DFT results

Calculations on interstitial K in bixbyite In2O3 (space group Ia-3) (with the pure elements as reservoirs) with rev-vdW-DF2 with HSE06 band edges (remark: a lower state may be missing; not checked against measurements) yield a formation energy with Fermi level in mid gap of 1.34 eV and a most stable charge with Fermi level in mid gap of 1 e.

With DFT-HSE06, we obtain for Hf_Ga in CuAu-I Ga0.5Al0.5As (ordered compound, μ_i set to the pure elements) (remark: a hybrid suits this metal reservoir poorly; not checked against measurements) a formation energy with Fermi level in mid gap of 0.67 eV, a most stable charge with Fermi level in mid gap of 1 e, a formation energy with Fermi level at valence band top (charge +1) of -0.25 eV and a formation energy with Fermi level at valence band top (charge 0) of 1.21 eV.

With rev-vdW-DF2 with HSE06 band edges, we obtain for C on S's site in 2H-MoS2 (space group P63/mmc) (with the pure elements as reservoirs) (remark: not checked against measurements) a formation energy with Fermi level in mid gap of 3.79 eV and a most stable charge with Fermi level in mid gap of 0.00 e.

Calculations on Mo_i in α-quartz GeO2 (space group P3121, trigonal) (using elemental reference phases for the atomic chemical potentials) with DFT-HSE06 (remark: a lower state may be missing; a hybrid suits this metal reservoir poorly; not checked against measurements) yield a formation energy with Fermi level in mid gap of 2.50 eV, a most stable charge with Fermi level in mid gap of 3 e, a formation energy with Fermi level at valence band top (charge +5) of -9.47 eV, a formation energy with Fermi level at valence band top (charge +4) of -8.20 eV, a formation energy with Fermi level at valence band top (charge +3) of -6.28 eV and a formation energy with Fermi level at valence band top (charge +1) of 0.05 eV.

With DFT-HSE06, we obtain for Ca_Si in 4H-SiC (space group P63mc, hexagonal) (at the 2a Wyckoff position, CN = 4 (C), d_avg = 1.88 Å, Δμ_i = 0 for all exchanged species, referenced to the pure elements) (remark: not checked against measurements) a formation energy with Fermi level in mid gap of 5.77 eV, a most stable charge with Fermi level in mid gap of -2 e, a formation energy with Fermi level at valence band top (charge +1) of 5.79 eV, a formation energy with Fermi level at valence band top (charge 0) of 6.35 eV, a formation energy with Fermi level at valence band top (charge -1) of 7.35 eV and a formation energy with Fermi level at valence band top (charge -2) of 8.91 eV.

Calculations on N_i in MgO (using elemental reference phases for the atomic chemical potentials) with rev-vdW-DF2 with HSE06 band edges (remark: a lower state may be missing; not checked against measurements) yield a formation energy with Fermi level in mid gap of 6.45 eV and a most stable charge with Fermi level in mid gap of 0.00 e.

With rev-vdW-DF2 with HSE06 band edges, we obtain for Mo_i in GaAs (using elemental reference phases for the atomic chemical potentials) (remark: a lower state may be missing; not checked against measurements) a formation energy with Fermi level in mid gap of 3.73 eV and a most stable charge with Fermi level in mid gap of 1 e.

With DFT-HSE06, we obtain for Pd_i in 2H-WSe2 (using elemental reference phases for the atomic chemical potentials) (remark: a lower state may be missing; a hybrid suits this metal reservoir poorly; not checked against measurements) a formation energy with Fermi level in mid gap of 1.31 eV, a most stable charge with Fermi level in mid gap of 0.00 e and a formation energy with Fermi level at valence band top (charge 0) of 1.31 eV.